First-principles data

## otherwise clean (110)-oriented InP surface, reaction AsH2* + H* → AsH* + H2(g) (elimination from an adsorbed fragment; the group's H leaves with the other site's H, and its As atom bonds to that site) at two bonded surface atoms (In-AsH2 and P-H), slab model with a 1.47 nm² lateral cell
r2SCAN+rVV10 results
remark: the surface rearranged as it relaxed
bond distance of the new As-P bond in the product state: 2.39 angstrom